Calculated properties

r2SCAN+rVV10 gives the reaction O-GaCl2* + H → O-GaCl* + HCl (ligand's removal by a hydrogen atom; following O-H* + GaCl3 → O-GaCl2* + HCl; the grafted Ga is bonded to one O and one OH of the surface) on α-cristobalite SiO2(101) with 4.9 single silanols per nm² (1.63 nm² cell) a zero-point energy correction to the activation energy from the adsorbed state of 0.01 eV, a zero-point energy correction to the transition-state energy relative to the separated reactants of 0.04 eV, a zero-point correction to E_ads before reaction of 0.03 eV and a difference in zero-point energy between the separated products and the separated reactants (products minus reactants) of 0.13 eV. r2SCAN+rVV10 predicts that the etch step (*Ge)GeBr3 + HBr(g) → *GeH + GeBr4(g) (HBr breaking the last Ge-Ge back bond; once the site has reacted with 2 HBr) on Ge(100)-(2×1), with one Br on each dimer atom (1.28 nm² cell) (remark: includes the strain of a crowded layer; the saddle covers only a later part of the step) has a ZPE correction to the activation energy from the adsorbed state of -0.07 eV and a ZPE correction to the transition-state energy relative to the separated reactants of -0.04 eV. r2SCAN+rVV10 gives the reaction GaH(g) + H* → GaH2* (insertion in a surface bond) at a surface N atom on AlN(000-1) with adsorbed H (H on three top atoms in four, 1.00 nm² cell) a zero-point energy correction to the activation energy from the adsorbed state of -0.15 eV, a zero-point energy correction to the transition-state energy relative to the separated reactants of -0.09 eV, a zero-point correction to E_ads before reaction of 0.07 eV and a ZPE correction to the reaction energy, separated reactants → product of 0.01 eV. r2SCAN+rVV10 predicts that the etch step SF6(g) → 2 F (each on 2 Hf) + SF4 (on 1 O), with the surface's O-Hf formed, and Hf-O parted (SF6 breaking its S-F bond) on HfO2(001) (monoclinic phase, bare surface) (1.06 nm² cell) (remark: the surface is metastable, as it has a lower form) has a zero-point correction to the activation barrier from the adsorbed state of -0.12 eV, a zero-point energy correction to the transition-state energy, relative to the separated reactants of -0.10 eV, a ΔZPE of adsorption before reaction of 0.01 eV and a ZPE correction to the reaction energy (separated reactants → product) of 0.00 eV. r2SCAN+rVV10 predicts that the reaction Si2H6(g) → SiH3* + SiH3* (dissociative adsorption) at the two atoms of one dimer (bare As and bare As) on clean InAs(001)-β2(2×4) (the dimer is a top one, 2.96 nm² cell) has a zero-point energy correction to the activation energy from the adsorbed state of -0.03 eV, a zero-point energy correction to the transition-state energy relative to the separated reactants of -0.01 eV, a zero-point correction to E_ads before reaction of 0.02 eV and a ZPE correction to the reaction energy, separated reactants → product of 0.03 eV. r2SCAN+rVV10 predicts that the etch step (*NH)2(*O)SiF + HF(g) → (*NH)2SiF2 + *OH (HF breaking the Si-O back bond) on amorphous Si2N2O with 1.7 NH2, 3.4 OH and 3.4 NH per nm² (at the Si that starts bonded to F at 1.59, O at 1.64, N at 1.69 and N at 1.71 Å, whose 1.64 Å bond breaks, 1.18 nm² cell) (remark: one patch of a glass that a learned potential made; one site of one small amorphous model; the surface is metastable, as it has a lower form) has a ZPE correction to the activation energy from the adsorbed state of -0.01 eV and a ΔZPE for reactant adsorption of 0.05 eV. r2SCAN+rVV10 predicts that the reaction Al-N-H* + SiH2Cl2 → Al-N-SiH2Cl* + HCl (next cycle's ligand exchange; following N-H* + AlMe3 → N-AlMe2* + CH4 and then N-AlMe2* + NH3 → N-AlMe(NH2)* + CH4 and then N-AlMe(NH2)* + NH3 → N-Al(NH2)2* + CH4; the grafted Al is bonded to one N and two NH2 of the surface) on β-Si3N4(0001) with NH2 at 6.0 × 10¹⁴ cm⁻² and NH at 6.0 × 10¹⁴ cm⁻² (1.50 nm² cell) has a zero-point energy correction to the activation barrier from the adsorbed state of -0.03 eV, a zero-point energy correction to the transition-state energy relative to the separated reactants of 0.06 eV, a zero-point correction to the adsorption energy of the unreacted molecule of 0.09 eV and a ΔZPVE from isolated reactants to isolated products of -0.12 eV. r2SCAN+rVV10 gives the reaction O-H* + O-Y(C5H5)2* → (O)2Y(C5H5)* + CpH (later ligand exchange; following O-H* + YCp3 → O-Y(C5H5)2* + CpH; the grafted Y is bonded to one O and one OH of the surface) on hydroxylated bixbyite Y2O3(111) with 3.1 bridging OH/nm² (1.94 nm² cell) a zero-point energy correction to the activation energy of -0.08 eV and a difference in zero-point energy between the separated products and the reactant state (products minus reactant) of -0.04 eV.